Calculated properties

Within DFT (r2SCAN), MoSc2MgO6 (#146) is found to have a lattice parameter a of 5.260 angstrom and a cell length c of 14.09 angstrom.
A Br substitutional on Te in Sc2AsTe (#166) (1 out of 7) was studied in DFT (r2SCAN), where its substitution energy E_sub equals 0.11 eV.
An atomically thin sheet of 1T-chromium ditelluride (#164) (layer count 2) was studied in hybrid DFT (HSE06) (remark: doubtful: this k-mesh is coarse for a metal), where its E_vac − EF equals 5.66 eV.
Within DFT (r2SCAN), an InPdPtY(110) slab (#216) (slab thickness = 11.8 Å) is found to have a D(E) averaged from about 0.2 eV below to about 0.2 eV above EF of 0.510 states/eV per atom.
Within OFR2, Pd8Pt11IrSi10 (#5) is found to have a D(E) averaged from about 0.4 eV below to about 0.4 eV above EF of 0.379 states/eV per atom.
GeN3Br (#11) was studied in DFT-PBEsol, where its orientationally averaged electronic relative permittivity εr,∞ equals 4.822 and its directionally averaged long-wavelength refractive index equals 2.196.
Ni5Ti5Ge6 (#6) was studied in DFT-PBEsol, where its D(E) averaged from about 0.4 eV below to about 0.4 eV above EF equals 0.686 states/eV per atom.
An In substitutional on Hg (site 3 of 3) in Hg3BeS4 (#1) (1 out of 12) was studied in hybrid DFT (HSE06) (remark: doubtful: it includes the strain energy of another functional's geometry), where its substitution energy E_sub equals -0.23 eV.
Within SCAN+rVV10, a neutral Sc antisite on the Ni site (site 2 of 4) in SnNi8Sc3 (#8) (periodic cell with 36 atoms) is found to have a D(E) averaged from about 0.4 eV below to about 0.4 eV above EF of 0.768 states/eV per atom.
Within DFT (r2SCAN), a Ge substitutional on Ga in Ga4Ir4Sr3 (#121) (1 out of 12) is found to have a D(E) averaged from about 0.4 eV below to about 0.4 eV above EF of 0.515 states/eV per atom.
A Cd substitutional on Al in L12 AlPt3 (1 out of 8) was studied in hybrid DFT (HSE06), where its D(E) averaged from about 0.4 eV below to about 0.4 eV above EF equals 0.519 states/eV per atom.
Within DFT (r2SCAN), RuTaBa2O6 (#225) is found to have a D(E) averaged from about 0.4 eV below to about 0.4 eV above EF of 0.298 states/eV per atom, a spin polarisation near the Fermi level of -83.52 % and a highest spin moment of any atom of 0.682 Bohr magnetons.